Simulation summary

compound & symmetry & system & functional & remark & maximum zone-center phonon frequency (no LO-TO splitting) [cm-1] \\
\hline
Mg2CdZnO4 & No. 123 & ε_biax = -2% in the (110) plane & DFT (PBEsol) & without LO-TO splitting & 619 \\